First-principles data

GGA-PBEsol predicts that SnZn<sub>2</sub>HgS<sub>4</sub> (tin zinc mercury sulfide) in P-42m, No. 111 has a DOS near E<sub>F</sub> (about ±0.4 eV) of 0.105 states/eV per atom and a frequency of the highest optical mode at Γ in the computed cell of 287.7 1/cm.